## Pb3Sn(0001) slab (P6_3/mmc), film thickness 11.3 Å
PBEsol results
density of states within about 0.2 eV of the Fermi level: 0.548 states/eV per atom

## RhPtAl2(1 1 0) slab (P4/mmm), film thickness 4.4 Å
LDA results
density of states within about 0.2 eV of the Fermi level: 0.504 states/eV per atom

## ZnBi(0 0 1) slab (Pbca), film thickness 12.7 Å
PBE results
density of states within about 0.2 eV of the Fermi level: 0.172 states/eV per atom

## PdAuSn8 (C222)
LDA results
density of states within about 0.2 eV of the Fermi level: 0.423 states/eV per atom